r²SCAN predicts that wurtz-kesterite Li2ZnSnSe4 (remark: signs depend on the cell's orientation) has a piezoelectric polarisation per unit strain, e31 of -0.02 C/m², a piezoelectric polarisation per unit strain, e32 of 0.02 C/m², a piezoelectric polarisation per unit strain, e33 of 0.01 C/m² and a piezoelectric polarisation per unit strain, e35 of 0.08 C/m².
r²SCAN predicts that Sr2La2MgTi3O12 (P1) (remark: signs depend on the cell's orientation) has a piezoelectric polarisation per unit strain, e11 of -4.37 C/m², a piezoelectric polarisation per unit strain, e12 of -3.24 C/m², a piezoelectric polarisation per unit strain, e13 of -0.79 C/m², a piezoelectric polarisation per unit strain, e14 of 0.06 C/m², a piezoelectric polarisation per unit strain, e15 of -0.52 C/m² and a piezoelectric polarisation per unit strain, e16 of -0.35 C/m².
r²SCAN+U and HSE06 gives SrCa3Mn2O8 (P4mm) (remark: signs depend on the cell's orientation) a piezoelectric polarisation per unit strain, e15 of 0.29 C/m², a piezoelectric polarisation per unit strain, e31 of -0.05 C/m² and a piezoelectric polarisation per unit strain, e33 of -0.26 C/m².
r²SCAN gives KNO2 (Cm) (remark: signs depend on the cell's orientation) a piezoelectric polarisation per unit strain, e31 of -0.11 C/m², a piezoelectric polarisation per unit strain, e32 of -0.01 C/m², a piezoelectric polarisation per unit strain, e33 of 0.04 C/m² and a piezoelectric polarisation per unit strain, e35 of -0.01 C/m².
r²SCAN+rVV10 and r²SCAN predicts that KLaGeSe4 (P21) (remark: signs depend on the cell's orientation) has a piezoelectric polarisation per unit strain, e34 of -0.03 C/m² and a piezoelectric polarisation per unit strain, e36 of 0.04 C/m².
r²SCAN+rVV10 and r²SCAN predicts that AgC12N2H8Cl (C2) (remark: signs depend on the cell's orientation) has a piezoelectric polarisation per unit strain, e14 of -0.02 C/m², a piezoelectric polarisation per unit strain, e16 of -0.02 C/m², a piezoelectric polarisation per unit strain, e21 of 0.01 C/m², a piezoelectric polarisation per unit strain, e22 of 0.21 C/m², a piezoelectric polarisation per unit strain, e23 of 0.14 C/m² and a piezoelectric polarisation per unit strain, e25 of -0.03 C/m².
r²SCAN+U and HSE06 predicts that Mg2SnVO6 (P1) (remark: signs depend on the cell's orientation) has a piezoelectric polarisation per unit strain, e11 of 0.57 C/m², a piezoelectric polarisation per unit strain, e12 of 0.67 C/m², a piezoelectric polarisation per unit strain, e13 of 0.44 C/m², a piezoelectric polarisation per unit strain, e14 of -0.35 C/m², a piezoelectric polarisation per unit strain, e15 of 0.89 C/m² and a piezoelectric polarisation per unit strain, e16 of -0.65 C/m².
r²SCAN predicts that CuAlCl4 (P-42c) (remark: signs depend on the cell's orientation) has a piezoelectric polarisation per unit strain, e14 of 0.08 C/m² and a piezoelectric polarisation per unit strain, e36 of 0.08 C/m².